Calculated properties

HSE06 run on beta-Si3N4 in P63/m, P on Si's site next to interstitial H, charge +1, spin 1/2, about C1 symmetry, nucleus: N with 3 Si at 1.73 to 1.75 Å, 2.75 Å from the atom with the most spin (remark: this charge is never the stable one) finished: smallest-magnitude principal value of the ¹⁴N hyperfine tensor = -0.04 MHz, ¹⁴N A-tensor eigenvalue of intermediate magnitude = -0.08 MHz, largest-magnitude principal value of the ¹⁴N hyperfine tensor = 2.42 MHz, core-polarization correction to the ¹⁴N Fermi-contact hyperfine coupling = -0.63 MHz